First-principles data

low-density amorphous structure of InGaZnO4 at 4.75 grams per cubic centimetre, O atom (neighbours Zn at 1.87 Å (which has 3 O), Zn at 1.95 Å (4 O), Ga at 2.04 Å (3 O); 2.96 Å from the defect) at an O vacancy (charge 0; the missing O was bonded to 1 In and 2 Ga; nearest metals Ga at 1.5 Å, In at 1.9 Å, Ga at 2.7 Å, Zn at 3.2 Å and Zn at 3.3 Å); r2SCAN with a full core hole (remark: such values missed their lab check; a learned potential made the glass); shift of the onset of the O K-edge absorption (relative to the same atom without the defect): -0.67 eV; shift of the centroid of the O K-edge absorption (relative to the same atom without the defect): 0.09 eV